Simulation summary

Task: estimate the r2SCAN+U result for CaFeGaO4(110) surface (Cmcm) (top layer a half layer of Ca, then 2 O).
Answer: moment within spheres of topmost atoms (Fe) 3.73 μB

Task: estimate the HSE06 result for C at the O position in columbite-type SnO2 (remark: further charges may be stable).
Answer: transition level above valence band (0/-1) 3.10 eV and transition level below conduction band (0/-1) 0.04 eV

Q: What does r2SCAN give for the (001) surface of tetragonal SrZrO3 (I4/mcm) (ending in ZrO2 over SrO, from the bulk band edges)?
A: The electron affinity is 1.29 eV.

Task: estimate the RPA+ on r2SCAN's orbitals result for Co hopping between interstitial positions in 4H-SiC (charge state +1, unpaired electrons: 2) (remark: this method missed its lab check).
Answer: migration barrier (within the (0 0 1) plane) 2.05 eV

Q: What does HSE06 on a learned potential's paths give for Ba vacancy (V_Ba) diffusion in BaSnSi3O9 (P-6c2) (ion charge: 2, path: the easiest)?
A: The migration barrier is 1.62 eV.

Task: estimate the r2SCAN+rVV10 with HSE06 band edges result for interstitial H in HgCdS2 (Pna21) (in the growth that favours it most).
Answer: formation energy with Fermi level at valence band top (charge +1) 0.04 eV and formation energy with Fermi level at valence band top (charge 0) 1.36 eV

Task: estimate the r2SCAN result for HfTi3N(100) surface (Pmn21) (top layer HfTiN, then 2 Ti).
Answer: work function 3.18 eV

Q: What does r2SCAN+rVV10 with HSE06 band edges give for La at the Sr position in SrBiS2F (P4/nmm) (remark: further charges may be stable; By its imaginary polar vibration the perfect crystal would distort at 0 K, and these numbers are for the undistorted form; Its formation energy is below zero at every Fermi level, so either the crystal takes up this defect in bulk, or a competing phase that would limit it isn't listed)?
A: The transition level above valence band (+1/0) is 1.22 eV and the transition level below conduction band (+1/0) is 0.00 eV.

Q: What does r2SCAN give for S at the O position adjacent to a Ga-site vacancy in β-Ga2O3 (remark: S_O–v_Ga(+5) may not be converged; S_O–v_Ga can rearrange into a lower defect; S_O(+4) may not be converged; the host may rearrange around S_O(+4); v_Ga(+1) can rearrange into a lower defect; the host may rearrange around v_Ga(+1); v_Ga can rearrange into a lower defect)?
A: The binding energy (positive if they attract) (S_O(+4) + v_Ga(+1) → S_O–v_Ga(+5)) is 7.10 eV.

Q: What does r2SCAN+rVV10 give for the (001) surface of BaAu2Se2 (I41/amd) (ending in half a plane of Au over Se)?
A: The empty surface states below conduction bottom is 0.56 eV and the tensile surface stress averaged over directions is 0.2 N/m.

Task: estimate the r2SCAN+rVV10 result for Ca8Sb5Te(101) surface (I-4) (top layer Ca, then Te).
Answer: work function 2.57 eV

Q: What does r2SCAN give for a chemically disordered alloy of TiMgRh (I4/mmm)?
A: The volume is 16.2 Å³/atom.

Q: What does HSE06 give for Si at the Hf position adjacent to W at the Hf position in ordered Hf0.5Zr0.5O2 (Pc) (long-range-ordered alloy) (remark: some electrons of Si_Hf–W_Hf(-3) may be the host's own)?
A: The transition level above valence band (-1/-3) is 5.04 eV and the transition level below conduction band (-1/-3) is 0.55 eV.

Q: What does r2SCAN give for Ba2InRuO6 (P-3m1)?
A: The net moment is 0.00 μB/atom.

Q: What does r2SCAN+rVV10 give for a neutral O-site vacancy in CsAuO (I4/mmm) (in the oxygen-rich limit)?
A: The defect formation energy is 2.68 eV.

Task: estimate the r2SCAN result for a (010) slab of BaMoO3(SeO3) (P21/c) (top layer a half layer of O, then O, Mo, a half layer of O and Se, from the bulk band edges).
Answer: electron affinity 4.82 eV

Q: What does r2SCAN with HSE06 band edges give for Si at the Al position in TiFeRhAl (F-43m) (in the growth limit that most favours this defect)?
A: The formation energy with Fermi level in mid gap is 1.02 eV.

Q: What does r2SCAN give for LaCoSi3(100) surface (I4mm) (top layer LaCoSi3, then LaCoSi3)?
A: The outer atoms move out from slab middle (La) is -0.02 Å and the outer atoms move out from slab middle (Co) is -0.16 Å.

Q: What does r2SCAN give for KCaBe2(BO3)2F(0001) surface (P-31c) (top layer Be, then BO3, from the bulk band edges)?
A: The electron affinity is 1.14 eV.

Task: estimate the r2SCAN result for a neutral O-site vacancy in NbO2 (I41/a) (Wyckoff position 16f (0.11, 0.39, 0.49), in the O-rich limit).
Answer: change of net moment 0.0 μB

Q: What does r2SCAN+rVV10 with HSE06 band edges give for F at the O position in C4H2Cl2N4O2 (C2/c) (8f site at (0.02, 0.16, 0.08), in equilibrium with the host's decomposition products)?
A: The formation energy with Fermi level at valence band top (charge +1) is -0.29 eV, the formation energy with Fermi level at valence band top (charge 0) is 0.61 eV and the formation energy with Fermi level at valence band top (charge -1) is 2.80 eV.

Q: What does r2SCAN with HSE06 band edges give for a Ga antisite on the Ca site in CaGa4O7 (C2/c) (in the growth limit that most favours this defect) (remark: further charges may be stable)?
A: The formation energy with Fermi level at valence band top (charge +1) is -1.77 eV and the formation energy with Fermi level at valence band top (charge -1) is 6.46 eV.

Q: What does HSE06 give for a Sr-site vacancy in SrMgGe (Pnma)?
A: The transition level above valence band (0/-1) is 0.00 eV, the transition level below conduction band (0/-1) is 0.39 eV, the transition level above valence band (-1/-2) is 0.03 eV and the transition level below conduction band (-1/-2) is 0.36 eV.

Task: estimate the r2SCAN result for orthorhombic ZnGeN2(100) surface (top layer ZnGeN2, then ZnGeN2).
Answer: filled surface states above valence top 0.58 eV, empty surface states below conduction bottom 0.30 eV and tensile surface stress averaged over directions -1.2 N/m

Task: estimate the r2SCAN result for Y4RhZn2Al(10-11) surface (R-3m) (top layer a half layer of Al, then Y).
Answer: tensile surface stress averaged over directions 1.0 N/m

Q: What does r2SCAN give for the (20-1) surface of Y4Ni6Al23 (C2/m) (ending in Al over Al and Al and, on the other side, ending in Al over YNi)?
A: The mean surface energy is 1.62 J/m² and the mean tensile surface stress averaged over directions is 1.4 N/m.

Task: estimate the r2SCAN result for AgPdAuF6(101) surface (P42nm) (top layer AgF, then F, from the bulk band edges).
Answer: electron affinity 6.97 eV

Q: What does r2SCAN give for the (100) surface of Ba2SrRuO6 (I4/m) (ending in O over O and Ba2SrRuO2)?
A: The outer atoms move out from slab middle (O) is -0.39 Å.

Q: What does r2SCAN give for VW3(100) surface (Fm-3m) (top layer a half layer of VW, then 2 W)?
A: The tensile surface stress averaged over directions is 2.8 N/m.

Q: What does HSE06 give for H in an interstitial position in GaSe2 (P1)?
A: The transition level above valence band (+1/0) is 0.81 eV, the transition level below conduction band (+1/0) is 0.79 eV, the transition level above valence band (0/-1) is 1.17 eV and the transition level below conduction band (0/-1) is 0.43 eV.

Q: What does r2SCAN give for MnRhSb(110) surface (F-43m) (top layer MnRhSb, then MnRhSb)?
A: The tensile surface stress averaged over directions is 0.7 N/m.

Q: What does r2SCAN+U give for SrMn(CO3)2(01-12) surface (R-3) (top layer a half layer of O, then C, O, a half layer of O and SrMn)?
A: The outer atoms move out from slab middle (O) is -1.76 Å.